DFT results

With HSE06, we obtain for the hydrogen-hydrogen pair (H_i–H_i) in sinoite (Si2N2O) (charge +1, spin 1/2, about C1 symmetry, nucleus: H with 1 N at 1.06 Å, part of the defect, 1.52 Å from the atom with the most spin) (remark: this charge is never the stable one) a smallest-magnitude principal value of the ¹H hyperfine tensor of 26.5 MHz, an intermediate-magnitude principal value of the ¹H hyperfine tensor of -55.9 MHz and a ¹H A-tensor principal component of greatest magnitude of -56.7 MHz. Calculations on the magnesium-hydrogen pair (Mg_Hf–H_i) in monoclinic HfO2 [P2_1/c] (charge 0, spin 1/2, about C1 symmetry, nucleus: H with 1 O at 0.99 Å, 1 Mg at 2.09 Å and 1 Hf at 2.48 Å, part of the defect, 2.93 Å from the atom with the most spin) with HSE06 (remark: this charge is never the stable one) yield a smallest-magnitude principal value of the ¹H hyperfine tensor of -1.75 MHz, an intermediate-magnitude principal value of the ¹H hyperfine tensor of -3.99 MHz and a ¹H A-tensor principal component of greatest magnitude of 4.41 MHz.